First-principles data

- ZrTiI4, V_{I}^{×} defect (site 2 of 4) in a sheet, 36-site supercell: r2SCAN+D3(BJ)-ATM ionisation energy 4.2 eV